Computed values

Zr5Ru4Si in P4/mmm was studied in r2SCAN, where its net magnetic moment μ equals 0.0 Bohr magnetons per atom.
Hydrogen at an interstitial site in L12 Fe3Ge was studied in r2SCAN, where its binding energy of a single interstitial H atom equals -0.12 eV, its relaxation volume Ω_rel of an interstitial hydrogen atom equals 2.9 Å³, its change in total magnetic moment of the cell on adding one H atom equals 0.46 μB and its loss of net moment upon insertion of a single hydrogen atom equals -0.46 μB.
KTl3In4Te8 in P422 was studied in the study of doping limits (r2SCAN+rVV10, against HSE06's band edges), where its lowest Fermi level attainable by p-type doping, referenced to the VBM equals 0.00 eV and its n-type pinning energy below the CBM equals -0.18 eV.
Within r2SCAN, NiAs2O4 in P42/mbc is found to have a net magnetic moment μ of 0.0 Bohr magnetons per atom.